First-principles data

## Zr4CO (space group P2/m)
SCAN results
density of states within about 0.4 eV of the Fermi energy: 0.733 states/eV per atom

## C15 LaRh2 (space group Fd-3m), platinum atom occupying a rhodium lattice site (PtRh), 1 in 16
rev-vdW-DF2 results
remark: doubtful
density of states within about 0.4 eV of the Fermi energy: 0.628 states/eV per atom

## Rb2KTlI4 (space group P2/m)
HSE06 hybrid DFT results
calculated largest energy gap near the Fermi level: 4.285 eV
calculated HOMO-LUMO energy gap ΔE_HL: 4.285 eV

## ordered In0.6Ga0.4P0.6Sb0.4 (space group Cm), (010) facet, 4.2 Å film
r2SCAN meta-GGA results
E_vac − E_CBM: 3.5 eV

## WCr5 (space group C2/m), (100) surface, 8.6 Å film
DFT (PBEsol) results
density of states within about 0.2 eV of the Fermi energy: 0.944 states/eV per atom

## α-Rb2Te (space group Pnma), (001) surface, 10.9 Å film
BEEF-vdW results
E_vac − E_CBM: 2.2 eV
expt.: Rb2Te (phase not stated): electron affinity 0.5 eV

## ordered CdSn0.5Si0.5P2 (space group I-4)
MS1 results
m_h* (harmonic average over directions): 0.343 m_e

## Pt2PdNi3 (space group P3m1), (11-20) facet, 6.7 Å film
HSE06 hybrid DFT results
density of states within about 0.2 eV of the Fermi energy: 0.250 states/eV per atom
spin polarization P close to the Fermi level: 12.37 %
largest local spin magnetic moment μ_spin: 1.434 μ_B

## CaMnRuSi2 (space group I-4m2), gallium atom occupying a silicon lattice site (GaSi), 1 in 10
DFT (PBEsol) results
ΔE_sub: 1.0 eV

## TaIr (space group I41/amd)
DFT (PBEsol) results
density of states within about 0.2 eV of the Fermi energy: 0.578 states/eV per atom
Fermi-surface average of v_F: 4.777 10⁵ m/s
Hill shear modulus: 100.0 GPa
Hill Young's modulus E_H: 269.8 GPa
second-order elastic constant C11: 402.6 GPa
second-order elastic constant C12: 298.9 GPa

## RbHgBiBr6 (space group P312), (11-20) surface, 3.7 Å film
DFT-LDA results
remark: doubtful: it includes the strain energy of another functional's geometry
surface energy: 0.3 J m⁻²

## WRuGe2 (space group Fm-3m), neutral tungsten-on-ruthenium antisite defect (WRu), 32-atom cell
HISS results
density of states within about 0.4 eV of the Fermi energy: 0.617 states/eV per atom

## Cu2HfS2Se (space group C2/m), (001) surface, 13.3 Å film
r2SCAN+SOC results
E_vac − E_CBM: 3.7 eV

## AgCrTe2 (space group R-3m), (10-10) facet, 3.4 Å film
r2SCAN meta-GGA results
density of states within about 0.2 eV of the Fermi energy: 0.542 states/eV per atom
spin polarization P close to the Fermi level: 70.35 %
largest local spin magnetic moment μ_spin: 3.648 μ_B

## K2OsBr6 (space group C2/m), (001) surface, 11.9 Å film
optPBE-vdW results
remark: doubtful: it includes the strain energy of another functional's geometry
surface energy: 0.2 J m⁻²

## RaCoN3 (space group C2/m), (010) facet, 6.7 Å film
PET-MAD-S 1.6 (machine-learned potential) results
surface energy: 0.6 J m⁻²

## V2Pt3S3Se7 (space group Cm)
r2SCAN+D3(BJ)-ATM results
largest local spin magnetic moment μ_spin: 1.256 μ_B

## ordered AlP0.5As0.25Sb0.25 (space group P3m1), (11-20) facet, 10.0 Å film
HSE06 hybrid DFT results
surface energy: 0.6 J m⁻²

## SrGeS3 (space group Pm-3m)
mBEEF results
density of states within about 0.4 eV of the Fermi energy: 0.481 states/eV per atom

## Ni2Pd2Cu (space group Cmcm)
DFT-LDA results
density of states within about 0.4 eV of the Fermi energy: 1.356 states/eV per atom
spin polarization P close to the Fermi level: -47.13 %
largest local spin magnetic moment μ_spin: 0.723 μ_B

## Zr2TaSe6 (space group C2/m)
mBEEF results
density of states within about 0.2 eV of the Fermi energy: 0.325 states/eV per atom

## ordered Hf0.25Zr0.75CoZn (space group Cm)
r2SCAN meta-GGA results
ρ: 8.718 g/cm³
avg. NN distance r_NN: 2.558 angstrom
length of lattice vector a: 7.992 angstrom
unit cell dimension b: 10.16 angstrom
c-axis length: 4.881 angstrom
conventional unit-cell parameter β: 114.1 degrees

## Co2AlGe (space group Fm-3m), silicon atom occupying an aluminum lattice site (SiAl), 1 in 8
r2SCAN meta-GGA results
density of states within about 0.4 eV of the Fermi energy: 0.278 states/eV per atom
spin polarization P close to the Fermi level: 37.09 %
total spin magnetic moment of the cell: 11.57 μ_B
largest local spin magnetic moment μ_spin: 0.860 μ_B

## IrCoGa2 (space group Fm-3m), iron atom occupying an iridium lattice site (FeIr), 1 in 8
DFT (PBEsol) results
remark: doubtful: the cells may be in different spin or electronic states, so their differences needn't come from the stated change
density of states within about 0.4 eV of the Fermi energy: 0.472 states/eV per atom
spin polarization P close to the Fermi level: 7.24 %
total spin magnetic moment of the cell: 0.978 μ_B
largest local spin magnetic moment μ_spin: 0.472 μ_B